First-principles data

rhombohedral MoLi$_{3}$O$_{3}$Br$_{3}$ in R3 by HSE => ΔE$_{f}$ -1.62 eV atom⁻¹
orthorhombic PtNi$_{2}$Co$_{2}$Fe in Amm2, Amm2 order with 50% unlike pairs by OFR2 (remark: doubtful: it includes the strain energy of another functional's geometry) => ΔE$_{f}$ -0.06 eV atom⁻¹